Calculated properties

With r2SCAN, we obtain for BiMoO4F (space group P21/c) a Bi-site Vzz of -9.30 ×10²¹ V/m², a Bi quadrupolar asymmetry parameter ηQ of 0.15, a magnitude of e²qQ/h at the Bi site of 94.9 MHz, a frequency of the uppermost Bi NQR line of 15.8 MHz, a Mo-site Vzz of 3.74 ×10²¹ V/m² and a Mo quadrupolar asymmetry parameter ηQ of 0.97.